## ZrSSe, neutral Se vacancy (site 2 of 3) in a sheet, 24-atom cell, from the pure elements
r²SCAN+D3(BJ) results
remark: doubtful: it includes the strain energy of another functional's geometry
formation energy: 3.20 eV

## tetragonal YRu<sub>2</sub>Si<sub>2</sub> (#139), (100) surface plane, thickness t = 8.3 Å
PBEsol results
surface energy: 2.45 J/m²

## orthorhombic Nb<sub>2</sub>MoN<sub>3</sub> (#63), neutral niobium vacancy (V<sub>Nb</sub>), 36-atom simulation cell
LDA results
density of states within about 0.4 eV of the Fermi level: 0.264 states/eV per atom

## YNiO3 (Pnma), neutral O vacancy (4-fold site), 40-atom cell
PBE results
largest shift of a host atom: 0.125 Å

## monoclinic LaScNb<sub>2</sub>O<sub>8</sub> (#8)
RPBE results
calculated band gap: 3.01 eV

## orthorhombic MgZn<sub>2</sub>O<sub>3</sub> (#25), substitutional sulfur impurity at the oxygen site (S<sub>O</sub>) (site 4 of 4), 1/24 substitution
PBE results
substitution energy: 2.52 eV

## orthorhombic InGa<sub>3</sub>AlAs<sub>5</sub> (#44)
PBEsol results
remark: without LO-TO splitting
highest zone-center phonon: 369 cm⁻¹

## YCu (Pm-3m), (110) surface, 7.4 Å film
PBE results
density of states within about 0.2 eV of the Fermi level: 0.916 states/eV per atom

## hexagonal diamond Si (#194), (10-10) surface plane, film thickness: 6.6 Å, termination: H
PBE results
electron affinity: 3.49 eV

## ZnO (P63mc), Cu substituting for Zn (site 1 of 2), 6.25% Cu
r2SCAN results
net spin moment of the cell: 0.999 μB
largest spin moment on one atom: 0.613 μB

## CoNi3B2 (Fmm2)
PBEsol results
magnetic moment: 0.11 μB per atom

## trigonal Hf<sub>4</sub>SeS<sub>7</sub> (#156)
PBE+D3(BJ) results
hole mass (harmonic mean over directions): 0.635 m_e
shear modulus (Hill average): 27.73 GPa
Young's modulus (Hill average): 67.03 GPa
highest zone-centre vibration of the computed cell: 327.7 cm⁻¹
energy of mixing from HfS2 and HfSe2 in the P-3m1 structure: 1.193 meV/atom

## Cd4SSeTe4Zn2 (C2)
r2SCAN results
hole mass (harmonic mean over directions): 0.231 m_e
energy of mixing from Cd2ZnSTe2 and Cd2ZnSeTe2 in the Imm2 structure: -0.377 meV/atom

## NaCl-type CsI, (001) surface plane, thickness t = 7.6 Å
HSE06 results
electron affinity: 1.24 eV
experimental value: CsI (Pm-3m): electron affinity = 0.1 eV

## tetragonal BiCuSeO (#129), (100) surface plane, thickness t = 7.9 Å
PBE results
mean distance to the nearest neighbour: 2.290 Å
distance between the film's outermost nuclei: 6.088 Å
shortest distance between two atoms: 2.138 Å

## tetragonal TiCu<sub>2</sub>Al (#99), (110) surface plane, thickness t = 6.2 Å
PBE results
work function: 4.35 eV